{"compound": "Ta-doped Σ3 (112)[1-10] symmetric tilt grain boundary of fcc Ir", "system": "substituted for Ir, areal solute concentration 5.52 atoms/nm²", "method": "r2SCAN + Landauer transport", "remark": "this method missed its lab check on pure metals' clean boundaries; the solute hardly binds there; the solute's site lies off the boundary plane; may not be converged", "specific resistance added to the clean boundary's [fΩ m²]": 0.334, "specific resistance [fΩ m²]": 0.909, "mean electron reflection probability [%]": 64.5, "Landauer conductance per area [×10¹⁵ S/m²]": 0.7096}